First-principles data

- CoAg2Cu (P2/m), +1.6% biaxial strain in the (010) plane: PBEsol cell parameter a 4.755 Å, b-axis lattice constant 2.632 Å, c-axis length 4.845 Å, D_calc 9.865 g cm⁻³, average distance from each atom to its closest neighbor 2.632 Å, shortest Co nearest-neighbour distance 2.632 Å
- FeNiB2 (Amm2), -1.5% uniaxial strain along [100]: PBE maximum first-shell bond length around iron 2.146 Å, average transverse strain 0.518 %
- CoPt3GeSi3 (Pm), +1.5% uniaxial strain along [100]: LDA electronic DOS in a window of about ±0.2 eV centered on the Fermi energy 0.303 states/eV per atom
- ordered Na0.5Li0.5S (P3m1), +0.5% biaxial strain in the (0001) plane: PBEsol (remark: doubtful: the differences between the cells may be largely numerical noise or rounding) average electron effective mass 0.52 mₑ